Calculated properties

With HSE06 on r²SCAN geometries, we obtain for an O atom (bonded to 2 In, 1 Ga and 1 Zn at 1.92 to 2.54 Å) in non-crystalline In–Ga–Zn oxide with [In]:[Ga]:[Zn] = 1:2:1 (defect-free, melt-quenched sample 7) (remark: such values missed their lab check; a learned potential made the glass) a C_Q (e²qQ/h) of ¹⁷O of -2.77 MHz.

Calculations on N2H4(ads) → 2 NH2(ads) on Rh(111) with 11.9 preadsorbed F atoms per nm² (lateral cell area: 1.01 nm²) with RPBE//rev-vdW-DF2 yield an Ea from the adsorbed reactant of 2.30 eV and a difference in gas-referenced transition-state energy between the covered and clean surfaces (covered − clean) of 0.67 eV.

Calculations on the gas-phase dissociative ionization e⁻ + ScCl3(NCMe) → ScCl3⁺ + MeCN + 2 e⁻ (NCMe: acetonitrile) with CCSD(T)//ωB97X-D3(BJ) (remark: not checked against measurements) yield a thermochemical threshold at 0 K of 12.55 eV.

With DFT (r2SCAN), we obtain for hexagonal silicon carbide (SiC) (P6_3mc) (6H, relaxed (pure) shear in the (0001)[2-1-10] system) a small-strain shear modulus of 176 GPa.

Calculations on a Ti atom (bonded to 1 N at 2.01 Å, 1 O at 2.01 Å, 1 C at 2.08 Å and 2 Al at 2.89 to 3.11 Å; bonded to the added N; in the electrode's outer plane) at interstitial N (0.3 Å outside the electrode's outer plane) in a stack of amorphous HfO2 film with Ti3AlC(001) top and bottom electrodes with LAK ΔSCF on r²SCAN geometries (remark: atoms' shifts narrowly missed their lab check; one small model of the interface; the stack's own moments are left out) yield a Ti 2p3/2 core-electron binding energy (CEBE) from the Fermi level, with one-line calibration to experiment of 454.79 eV and a ΔEB(Ti 2p) relative to the electrode-interior average without the defect of 0.62 eV.

Calculations on a zirconium–hydrogen defect pair (Zr(La)–H(i)) in hexagonal lanthanum oxide (P-3m1) (charge +1, spin 1/2, about C1 symmetry, nucleus: O with 1 Zr at 2.17 Å and 3 La at 2.48 to 2.57 Å, 2.52 Å from the atom with the most spin) with hybrid DFT (HSE06) (remark: this charge is never the stable one) yield a principal component of A(¹⁷O) with the smallest absolute value of -5.78 MHz, an intermediate-magnitude principal value of the ¹⁷O hyperfine tensor of -6.05 MHz, a ¹⁷O HFC principal value Aii (greatest in magnitude) of -19.4 MHz and a core correction A1c to the ¹⁷O Fermi-contact hyperfine coupling of 2.83 MHz.

With harmonic transition-state theory on rev-vdW-DF2, we obtain for the reaction Si3H8* → SiH3SiH2SiH2* + H* on Si-terminated MnP-type RhSi(011) (axes b < a < c) precovered with 4.4 CH2CHCH2 per nm² (1.58 nm² cell) (remark: this method missed its lab check on clean surfaces' barriers; the layer rearranges into a higher form than its reference, and a lower one may exist) a log10 kf(200 °C) in s⁻¹ of -4.1, a log10 kf(300 °C) in s⁻¹ of -1.4, a log10 kf(400 °C) in s⁻¹ of 0.6 and a log10(sr) at 300 °C, with sr the reactive sticking coefficient without blocking by the layer of -14.4.

With rev-vdW-DF2 on r²SCAN+rVV10 geometries, we obtain for one H2O molecule in non-crystalline La2Si2O7 (deepest energy well in a single cell, centered 1.77 Å from the closest atom of the undisturbed matrix, with a closest contact of 1.46 Å between H and O) (remark: not checked against measurements; a learned potential made the glass; bonds of the glass change; for the intact gas, which may also react with the glass; the energy may include a settling of the glass; a lower site may be missing) a solution energy E_sol (gas-phase reference, negative = bound) of -0.70 eV.

With r²SCAN+rVV10 on rev-vdW-DF2 geometries, we obtain for an ordered monolayer of the carboxylic acid C11H5F17O2 (R-COOH → RCOO* + H*, R = 1H,1H,2H,2H-perfluorodecyl, H* on a surface anion) on bare w-ZnO(10-10) (coverage 2.98 molecules nm⁻², 1 per surface cell) (remark: this kind of calculation missed its lab check; such changes were mostly too negative) a vacuum level shift ΔE_vac on coating, excluding band bending of 0.49 eV.

With r²SCAN+rVV10 with HSE06 band edges, we obtain for oxygen in an interstitial position (O(i)) in rhombohedral bismuth selenide (dopant-favourable growth limit, μ_O − μ_O(elemental) = -1.69 eV) (remark: a lower state may be missing; not checked against measurements) a defect formation energy of the 0 charge state for EF at the valence band edge of 1.50 eV, a defect formation energy of the -2 charge state for EF at the valence band edge of 2.48 eV and a defect formation enthalpy with the Fermi energy at midgap of 1.50 eV.

With optB88-vdW//rev-vdW-DF2, we obtain for the CH4/CoSi(100) adsorption system (Co/Si-terminated, 6.8 CH3/nm² preadsorbed) (lateral cell area: 1.17 nm²) (remark: the same calculation in rev-vdW-DF2 missed its lab check on clean surfaces) an energy of adsorption (negative = exothermic) of -0.24 eV and a change in adsorption energy relative to the clean surface (positive = weaker binding) of 0.00 eV.

With DFT (r2SCAN), we obtain for a Ga atom (bonded to 4 O; 3.92 Å from the defect) at an O vacancy with one H 3.9 Å away (charge -1; as H on metal; the missing O was bonded to 4 Zn; the metals nearest to the vacant site are Zn at 1.6 Å, Zn at 1.8 Å, Zn at 1.9 Å, Zn at 2.1 Å and Zn at 2.9 Å) in amorphous Ga-Zn mixed oxide with a molar Ga-to-Zn ratio of 1:2 (remark: not checked against measurements; a learned potential made the glass; it may ionize in a larger cell; metals trap two of the electrons, and in HSE06 such forms are almost never as stable as charge +1; without the cell's charged background, about 0.2 eV higher per unit of positive charge; with the core hole its sign may differ) a Ga 1s binding energy shift in the initial-state approximation, relative to the Ga mean in the pristine film of -0.14 eV and an initial-state chemical shift of the Ga 1s XPS binding energy from the same atom's defect-free value of 0.45 eV.

With harmonic transition-state theory on rev-vdW-DF2, we obtain for the reaction cyclo[C(CH2)CCHCHCH]* → cyclo[C(CH)CCHCHCH]* + H* on Si-terminated PtSi(011) (axes b < a < c) precovered with 15.8 Si per nm² (lateral cell area: 1.58 nm²) (remark: this method missed its lab check on clean surfaces' barriers; the surface itself rearranges; the layer rearranges into a lower form than its reference; an adsorbed state may be short-lived; the layer rearranges into a higher form than its reference, and a lower one may exist; the search may have missed a lower arrangement of the layer) a log10 kb (s⁻¹ per site, unit coverages) at 300 °C of 3.7.

Calculations on As-site O in the core of the 30° As-core Shockley partial in cubic aluminum arsenide (AlAs) (F-43m) (Burgers vector 1/6⟨112⟩, line along ⟨110⟩, glide plane (111), core structure: glide set, with its core atoms paired along the line, one defect per 16.1 Å of line) with HSE06 on r²SCAN geometries (remark: the same calculation in r2SCAN missed its lab check in Si; includes the potential of a charged line, which depends on the cell) yield a segregation energy to the dislocation with EF at VBM + 0.68 eV, sign chosen so that positive means attraction of 1.30 eV and a segregation energy to the dislocation with EF at VBM + 1.34 eV, sign chosen so that positive means attraction of 2.62 eV.

With DFT (r2SCAN), we obtain for an O atom (bonded to 2 Ga and 1 Zn at 1.82 to 1.93 Å) in non-crystalline In–Ga–Zn oxide with [In]:[Ga]:[Zn] = 1:4:1 (defect-free, melt-quenched sample 6) (remark: such values missed their lab check; a learned potential made the glass) a C_Q (e²qQ/h) of ¹⁷O of 5.97 MHz and a quadrupolar asymmetry parameter ηQ of 0.79.

Calculations on SiH3(NMe2) adsorbed on GaAs(100)-(2×2), ending in As dimers with one H each (0.78 intact molecules per nm²) with ωB97M-V//r²SCAN+rVV10 (remark: not checked against measurements) yield an adsorption energy, defined as E(adsorbate/surface) − E(surface) − E(free adsorbate) of -0.55 eV.